Calculated properties

When MoOCl4 adsorbed on a-Al2O3 slab with 7.2 surface OH per nm² (A = 1.11 nm² per cell) is calculated with HSE06-D3(BJ)//r²SCAN+rVV10 (remark: not checked against measurements; includes a surface proton's move; one patch of a glass that a learned potential made; the slab has a lower form), the energy of molecular adsorption, with negative values meaning bound is -1.74 eV. When Si2H6 adsorbed on Si(110), with one H on each top Si atom (1.25 nm² cell) is calculated with rev-vdW-DF2//r²SCAN+rVV10 (remark: not checked against measurements), the energy of molecular adsorption, with negative values meaning bound is -0.25 eV. When bis(2,4-dimethylpentadienyl)ruthenium adsorbed on a full inhibitor layer of acetylacetone (enol) (bound by Hacac + NH2* → C5H7O2* + NH3; 3.4 per nm²) on a-Si3N4 with 4.3 NH2/nm² and 4.3 NH/nm² (A = 1.16 nm² per cell) is calculated with r²SCAN+rVV10 (remark: not checked against measurements; one patch of a glass that a learned potential made; the slab has a lower form), the energy of molecular adsorption, with negative values meaning bound is -0.69 eV. We ran rev-vdW-DF2//r²SCAN+rVV10 on pentakis(dimethylamido)tantalum adsorbed on a-HfO2 slab with 6.7 surface OH per nm² (A = 1.19 nm² per cell) (remark: not checked against measurements; a lower, reacted state exists; one patch of a glass that a learned potential made) and found that its energy of molecular adsorption, with negative values meaning bound is -1.08 eV. We ran ωB97M-V//r²SCAN+rVV10 on dicarbonyl(cyclopentadienyl)cobalt adsorbed on methyl-functionalized amorphous SiO2 (model of SiOCH) with 2.8 Si-CH3/nm² and 1.4 OH/nm² (A = 1.45 nm² per cell) (remark: not checked against measurements; one patch of a glass that a learned potential made; the slab may have a lower form) and found that its energy of molecular adsorption, with negative values meaning bound is -0.81 eV. We ran optB88-vdW//r²SCAN+rVV10 on RuO4 adsorbed on a full inhibitor layer of acetylacetone (enol) (bound by Hacac → C5H7O2* + ½ H2; 3.4 per nm²) on clean TiN(100) (A = 1.78 nm² per cell) (remark: not checked against measurements; it binds more strongly between the inhibitors; its electronic state is in doubt; the adsorbed precursor is ionized, so this holds only at about one per cell) and found that its energy of molecular adsorption, with negative values meaning bound is -1.54 eV. We ran rev-vdW-DF2//r²SCAN+rVV10 on (cyclopentadienyl)tris(dimethylamido)hafnium adsorbed on a full inhibitor layer of benzotriazole (bound by benzotriazole → C6H5N3*; 2.0 per nm²), less one molecule per cell, on W(110) (clean surface) (A = 1.48 nm² per cell) (remark: not checked against measurements) and found that its energy of molecular adsorption, with negative values meaning bound is -2.05 eV. We ran RPBE//r²SCAN+rVV10 on acetylacetone (enol) adsorbed on Co(0001) (clean surface) (A = 0.84 nm² per cell) (remark: not checked against measurements) and found that its energy of molecular adsorption, with negative values meaning bound is 0.82 eV. We ran r²SCAN+rVV10 on MoO2Br2 adsorbed on a full inhibitor layer of (dimethylamino)trimethylsilane (bound by SiMe3(NMe2) → SiC5H14N* + ½ H2; 2.0 per nm²) on Mo(110) (clean surface) (A = 1.54 nm² per cell) (remark: not checked against measurements; the inhibitors move aside, over an unknown barrier) and found that its energy of molecular adsorption, with negative values meaning bound is -4.95 eV. When MoO2Cl2 adsorbed on a full inhibitor layer of pyridine (bound by pyridine → C5H4N* + ½ H2; 4.7 per nm²), less one molecule per cell, on Cu(111) (clean surface) (A = 1.48 nm² per cell) is calculated with r²SCAN+rVV10 (remark: not checked against measurements; the inhibitors move aside, over an unknown barrier), the energy of molecular adsorption, with negative values meaning bound is -1.65 eV. We ran r²SCAN+rVV10 on bis(cyclopentadienyl)ruthenium adsorbed on a full inhibitor layer of butylphosphonic acid (bound by BuPO3H2 → PC4H10O3* + ½ H2; 5.7 per nm²), less one molecule per cell, on Ru(0001) (clean surface) (A = 1.57 nm² per cell) (remark: not checked against measurements; the reference layer relaxed to a lower form) and found that its energy of molecular adsorption, with negative values meaning bound is -0.53 eV. When bis(ethylcyclopentadienyl)ruthenium adsorbed on a full inhibitor layer of ethanol (bound by EtOH + OH* → C2H5O* + H2O; 4.1 per nm²) on a-TiO2 slab with 4.1 surface OH per nm² (A = 1.46 nm² per cell) is calculated with rev-vdW-DF2//r²SCAN+rVV10 (remark: not checked against measurements; one patch of a glass that a learned potential made), the energy of molecular adsorption, with negative values meaning bound is -0.66 eV. We ran optB88-vdW//r²SCAN+rVV10 on H2 adsorbed on a full inhibitor layer of acetylacetone (enol) (bound by Hacac + OH* → C5H7O2* + H2O; 3.1 per nm²) on a-Ta2O5 slab with 4.7 surface OH per nm² (A = 1.27 nm² per cell) (remark: r2SCAN+rVV10 missed its lab check on layers' densities and losses; one patch of a glass that a learned potential made; the slab has a lower form) and found that its energy of molecular adsorption, with negative values meaning bound is -0.13 eV.